formula & symmetry & case & functional & remark & result & measured \\
\hline
ScNb$_4$Fe$_5$ & P4/mmm & [100] axis strained uniaxially by +2.4% & r2SCAN & - & near-Fermi-level density of states (DOS, window half-width ≈ 0.2 eV) 0.699 states/eV per atom; spin polarization near the Fermi level 51.12 %; maximum local spin moment 1.652 μ_B & - \\
CaPdCuGa$_2$ & I$\bar{4}$m2 & at 5 GPa & LDA & - & near-Fermi-level density of states (DOS, window half-width ≈ 0.2 eV) 0.511 states/eV per atom & - \\
Pd3Hf & Pm-3m & - & r2SCAN & - & near-Fermi-level density of states (DOS, window half-width ≈ 0.2 eV) 0.179 states/eV per atom; average Fermi velocity 3.739 10⁵ m/s; G$_{VRH}$ 93.29 GPa; polycrystalline Young's modulus (Hill) 242.1 GPa; elastic stiffness coefficient c$_{11}$ 298.7 GPa; elastic stiffness coefficient c$_{12}$ 149.4 GPa & - \\
NpSb2 & P4/nmm & - & PBEsol & not the ground state & near-Fermi-level density of states (DOS, window half-width ≈ 0.2 eV) 2.739 states/eV per atom; spin polarization near the Fermi level 79.75 %; maximum local spin moment 3.257 μ_B & NpSb2 (LaSb2 type, Cmce): ordered moment 1.9 μB (for Np) \\
V7Ru & I4/mmm & -4.5% uniaxial strain along [001], other dimensions held & r2SCAN & - & near-Fermi-level density of states (DOS, window half-width ≈ 0.2 eV) 0.936 states/eV per atom; elastic strain energy 29.38 meV atom⁻¹; longitudinal stress in uniaxial tension (+) or compression (−) -17.04 GPa & - \\
Cr$_2$CdC & R3m & - & PBEsol & - & near-Fermi-level density of states (DOS, window half-width ≈ 0.2 eV) 0.891 states/eV per atom; average Fermi velocity 2.346 10⁵ m/s; spin polarization near the Fermi level -2.04 %; G$_{VRH}$ 105.0 GPa; polycrystalline Young's modulus (Hill) 261.2 GPa; elastic stiffness coefficient c$_{11}$ 345.9 GPa & - \\
Sb$_3$AsSeS$_2$ & Cm & cell parameters taken from Tl$_3$AsSeS$_2$ & r2SCAN+rVV10 & - & near-Fermi-level density of states (DOS, window half-width ≈ 0.2 eV) 0.168 states/eV per atom & - \\
ordered Mg$_{0.2}$Hg$_{0.8}$Se$_{0.4}$Te$_{0.6}$ & C2/m & - & PBEsol+D3(BJ) & - & near-Fermi-level density of states (DOS, window half-width ≈ 0.2 eV) 0.441 states/eV per atom & - \\